{"compound": "(100)-oriented beta-Ga2O3 surface", "space_group": "C2/m", "system": "film thickness 17.9 Å", "lab value": "bulk Ga2O3 (β, C2/m): optical gap = 4.7 eV (single crystal, (100) face, UV transmission)", "method": "r²SCAN", "theoretical VBM–CBM gap [eV]": 2.87}
{"compound": "fcc Ir", "space_group": "Fm-3m", "lab value": "a = 3.839 Å (293 K), density = 22.4 g/cm³ (fcc, 293 K)", "method": "GGA-PBE", "a [Å]": 3.868, "ρ [g/cm^3]": 22.07, "⟨d_NN⟩ [Å]": 2.735, "smallest interatomic separation [Å]": 2.735}
{"compound": "(010)-oriented InGaAlAs3 surface", "space_group": "Imm2", "system": "film thickness 8.3 Å", "method": "GGA-PBE", "CBM depth below vacuum [eV]": 3.93}
{"compound": "HfZr2N3", "space_group": "P-3m1", "method": "GGA-PBE", "N(E) within ~0.4 eV of E_F [states/eV per atom]": 0.332, "modulus of rigidity (Hill average) [GPa]": 155.8, "Young's modulus (Voigt–Reuss–Hill average) [GPa]": 388.2, "C11 [GPa]": 450.9, "C12 [GPa]": 142.7, "C13 [GPa]": 172.2}
{"compound": "HfZrTiN3", "space_group": "P3m1", "system": "Ta atom occupying a Zr lattice site, on 1 of 4 sublattice sites", "method": "GGA-PBE", "N(E) within ~0.4 eV of E_F [states/eV per atom]": 0.336}
{"compound": "In5AlAs4P2", "space_group": "Pmm2", "method": "PET-OMat-S (machine-learned potential)", "average volume per atom [Å³ per atom]": 27.4}
{"compound": "(11-20)-oriented GaAlSb2 surface", "space_group": "R3m", "system": "film thickness 4.4 Å", "method": "PBE0@PBE", "CBM depth below vacuum [eV]": 3.25}
{"compound": "AlSb", "system": "(11-20) film, about 11 Å thick, with As for the outermost Sb", "method": "GGA-PBEsol", "valence band maximum below the vacuum level [eV]": 5.26}
{"compound": "IrO2", "space_group": "P42/mnm", "system": "neutral N interstitial, 24-atom cell, O-rich", "method": "GGA-PBEsol", "formation energy E_f [eV]": 3.62}
{"compound": "In6Se5S", "space_group": "Cm", "method": "PBE+D3(BJ)", "orientationally averaged effective hole mass (harmonic average) [m0]": 0.140}
{"compound": "Li2NbAsO6", "space_group": "R3", "system": "Hf atom occupying a Nb lattice site, on 1 of 4 sublattice sites", "method": "GGA-PBE", "largest on-site spin moment [μB]": 0.104}
{"compound": "ZnGeN2", "space_group": "R3m", "method": "GGA-PBEsol", "heat of formation [eV atom⁻¹]": -0.12}